Computed values

La₈SiSe₄S₃ (R3̄m, rhombohedral) was studied in r²SCAN+rVV10, where its bulk modulus equals 76 GPa.